crystal & symmetry & case & experiment & functional & remark & calculated energy gap [eV] \\
\hline
ScHfTaO$_6$ & P4$_2$nm & +4.5% [100] uniaxial strain & - & HSE06 & - & 4.9 \\
MnSnF$_6$ & P$\bar{1}$ & - & - & HISS & - & 5.3 \\
AgAuIn$_2$ & P$\bar{3}$m1 & at the lattice parameters of PdAuIn$_2$ & - & HSE06 & - & 0.0 \\
TaMo$_3$S$_4$Se$_2$Te$_2$ & P3m1 & - & - & HSE06+D3(BJ) & - & 0.0 \\
Hf$_2$ZrTi$_3$N$_6$ & C2/m & under 12 GPa & - & HSE06 & - & 0.0 \\
ordered Ba$_2$Sb$_{0.5}$As$_{0.5}$ & P4/mmm & at the lattice parameters of Sr$_4$SbAs & - & LDA & - & 0.0 \\
SrAl$_2$P$_2$ & R$\bar{3}$m & at the lattice parameters of SrIn$_2$P$_2$ & - & CAM-B3LYP & - & 3.5 \\
ordered Mg$_{0.5}$Zn$_{0.25}$Cd$_{0.25}$Se & Cm & ε$_{biax}$ = +1% in the (010) plane & - & HISS & - & 2.9 \\
1T-hafnium(IV) selenide & - & -1.5% axial strain along [11$\bar{2}$0] at fixed cross-section & unstrained HfSe2 (CdI2 type, P-3m1): band gap = 1.13 eV (indirect, optical absorption) & rev-vdW-DF2 & doubtful: two programs disagree under rev-vdW-DF2 & 0.2 \\
Cs2PbCl2At2 & I4/mmm & -2% uniaxial strain along [110] & - & HSE06 & - & 3.0 \\
Na$_3$Ba$_2$CaP$_2$As & Amm2 & at the lattice parameters of Na$_3$Ba$_2$CaP$_2$Sb & - & HISS & - & 2.1 \\
SnCO$_2$Cl & C2/m & - & - & r²SCAN+rVV10 & - & 2.4 \\
Sc$_2$ZrZnN & P4/mmm & - & - & HSE06 & - & 0.0 \\
Na2Mg2SbP & P4/nmm & 2 + 2 superlattice & - & CAM-B3LYP & - & 4.3 \\
ZnCd$_5$Te$_6$ & R3 & - & - & HSE06 & - & 1.6 \\
L12 CrPt$_3$ & Pm$\bar{3}$m & ε$_{biax}$ = +0.75% in the (110) plane & - & PBEsol & - & 0.0 \\